Calculated properties

Within HISS, SrPdZnGa$_{2}$ (space group I$\bar{4}$m2, tetragonal) is found to have a theoretical band gap E$_{g}$ of 0.00 eV.

Ca$_{6}$AuAg (space group I4/mmm, tetragonal) was studied in r²SCAN+D3(BJ)-ATM, where its density of states within about 0.2 eV of the Fermi energy equals 0.873 states/eV per atom.

Within HSE06, an Al dopant on a Ge site ($\mathrm{Al_{Ge}}$) (next to 2 Ge, 7 Si, 3 Ti and 2 Zr) in ZrTi$_{3}$Ge$_{3}$Si$_{5}$ (space group P2, monoclinic) (1 out of 9) is found to have a density of states within about 0.4 eV of the Fermi energy of 0.307 states/eV per atom.

Within rMS-RPBEl, Pt$_{2}$Cu (space group I4$_{1}$/amd, tetragonal) (remark: doubtful) is found to have a density of states within about 0.4 eV of the Fermi energy of 0.441 states/eV per atom.

A sheet of Sn2GeSe6 (space group C2/m) (1 layer) was studied in rev-vdW-DF2, where its enthalpy of formation equals -0.18 eV per atom.

The (1 0 0) facet of ordered InAs$_{0.2}$Sb$_{0.8}$ (space group I$\bar{4}$, tetragonal) (thickness t = 5.1 Å) was studied in r²SCAN+D4, where its conduction band minimum below the vacuum level equals 4.10 eV.

The (1 1 0) facet of CsO (space group Cmce, orthorhombic) (thickness t = 15.9 Å) was studied in HSE12s, where its conduction band minimum below the vacuum level equals 0.71 eV.

Within PBEsol, Pd$_{4}$PtAg$_{3}$ (space group Pm, monoclinic) is found to have a density of states within about 0.4 eV of the Fermi energy of 0.870 states/eV per atom and a mixing energy relative to Pt$_{5}$Ag$_{3}$ and Pd$_{5}$Ag$_{3}$ in the Amm2 structure of -3.357 meV/atom.

A Ti dopant on a Mn site ($\mathrm{Ti_{Mn}}$) in CrMnAs (space group P4/nmm, tetragonal) (1 out of 8) was studied in r2SCAN, where its density of states within about 0.4 eV of the Fermi energy equals 0.648 states/eV per atom, its spin polarization near E$_{F}$ equals -7.16 %, its net μ$_{spin}$ per cell equals 1.903 μ_B and its max. atomic spin moment m$_{s}$ equals 3.530 μ_B.

Within PBEsol, CaMg$_{2}$S$_{3}$ (space group Immm, orthorhombic) is found to have a lowest Γ-point phonon frequency excluding acoustic modes (imaginary reported as negative) of 139.9 cm⁻¹.

Within TPSS, the (1 0 0) facet of Cs$_{2}$PtH$_{4}$ (space group P4$_{2}$/mnm, tetragonal) (thickness t = 15.2 Å) is found to have an ionization energy of 4.14 eV.

Within r2SCAN, Ru substituting for Pd in A15 V3Pd (space group Pm-3n) (1 in 8) is found to have a density of states within about 0.4 eV of the Fermi energy of 1.176 states/eV per atom.

Within MVS, the (1 0 0) facet of RhPt$_{8}$Pd$_{2}$ (space group C2/m, monoclinic) (thickness t = 13.6 Å) is found to have a work function Φ of 4.80 eV.

A neutral Ir monovacancy ($\mathrm{V_{Ir}}$) (next to 3 Cu and 9 Ir) in Ir$_{3}$Cu (space group C2/m, monoclinic) (calculated in a cell of 36 atoms) was studied in r2SCAN, where its average outward displacement of the defect's nearest neighbors equals -0.034 Å and its max. displacement of host atoms equals 0.089 Å.

An Ag dopant on a Mg site ($\mathrm{Ag_{Mg}}$) in SrMg$_{2}$PtGe (space group I4mm, tetragonal) (1 out of 10) was studied in HISS, where its density of states within about 0.4 eV of the Fermi energy equals 0.323 states/eV per atom.

Within r2SCAN, a Cd dopant on a Pt site ($\mathrm{Cd_{Pt}}$) in Pt$_{2}$Si$_{3}$ (space group P6$_{3}$/mmc, hexagonal) (1 out of 12) is found to have a lattice constant a of 3.944 Å, a unit-cell parameter c of 12.08 Å, an average distance from the dopant site to its 8 nearest neighbors of 2.711 Å and a per-atom volume change ΔV/V$_{0}$ of 2.330 %.